Computed values

Calculations on an O atom (bonded to 2 In, 1 Ga and 1 Zn; 2.70 Å from the defect) at an O vacancy holding two H (charge 0; as two H on metals; the missing O was bonded to 1 In, 1 Ga and 1 Zn; nearest metals Ga at 1.8 Å, Zn at 2.2 Å, In at 2.3 Å, Zn at 2.8 Å and Ga at 3.6 Å) in am-InGaZnO4 with LAK on r2SCAN geometries (remark: such values missed their lab check; a learned potential made the glass; includes a lasting rearrangement of the glass) yield a C_Q (e²qQ/h) of ¹⁷O of -3.14 MHz.